Computed values

compound & symmetry & expt. & theory & remark & E_f [eV/atom] \\
\hline
PbIn2O4 & Fd-3m & - & DFT (LDA) & doubtful: it includes the strain energy of another functional's geometry & -1.68 \\
HgZn2S2Se & R3m & - & DFT (LDA) & doubtful: it includes the strain energy of another functional's geometry & -0.55 \\
BaH2O7Br2 & C2/c & formation enthalpy = -252.1 kcal/mol (298 K) & DFT-HSE06 & - & -0.75 \\
VOF & Pnma & - & MS1 & doubtful: it includes the strain energy of another functional's geometry & -2.83 \\
Sr3NBi & P6_3/mmc & - & DFT-r2SCAN & - & -1.06 \\
D019 MoIr3 & - & - & r2SCAN+SOC & - & -0.35 \\
Ba3Ru2ZnO9 & P-3m1 & - & DFT-PBEsol & - & -1.91 \\
AgGa2AsSeS & C222_1 & - & PET-OMat-S (machine-learned potential) & - & -0.41 \\
Y3AsS2 & Immm & - & DFT-HSE06 & doubtful: it includes the strain energy of another functional's geometry & -2.11 \\
Na4La2TcReN8 & C2 & - & DFT-PBEsol & - & -0.58 \\
InGa3Sb4Se4Te8 & Pm & - & PET-OMAD-S (machine-learned potential) & doubtful: it includes the strain energy of another functional's geometry & -0.20 \\
PtAuAg2 & R-3m & - & DFT-r2SCAN & - & -0.06 \\
Pd8CdGa3 & P1 & - & PET-OMat-S (machine-learned potential) & - & -0.51 \\
Y2S3 & Pnma & Y2S3 (P21/m): formation enthalpy = -1180 kJ/mol, or -2.446 eV/atom (298 K) & DFT-HSE06 & - & -2.34 \\
TiWCu & P4/nmm & - & r2SCAN+D3(BJ) & - & -0.14 \\
MnRuP4 & P2/m & - & vdW-DF-cx & doubtful: it includes the strain energy of another functional's geometry & -0.55 \\